Computed values

| compound | system | functional | remark | result |
|---|---|---|---|---|
| bare (100) face of TiN | N atom (bonded to H and 2 C, and to Ti of the surface) of intact adsorbed HNEtMe, adsorption density 0.86 nm⁻² | RPBE ΔSCF on r2SCAN+rVV10 geometries | its lab check passed, but had no case like this; the hole is probably overscreened in this small cell | E<sub>B</sub>(N 1s) (E<sub>F</sub> = 0, calibrated to one experimental line) 400.92 eV; N 1s core-level shift with respect to the substrate line 3.70 eV |
| bare monoclinic HfO2(001) | N atom (bonded to 2 C and Hf) of intact adsorbed HfCp(NMe2)3, coverage 0.95 per nm² | HSE06 ΔSCF on r2SCAN+rVV10 geometries | its lab check passed, but had no case like this; the surface is metastable, as it has a lower form; partly dissociated, with a bond stretched by over 18%; a bond of the surface opens | N 1s core ionization energy (relative to the vacuum level of the surface with no adsorbate, calibrated using one experimental peak) 402.59 eV |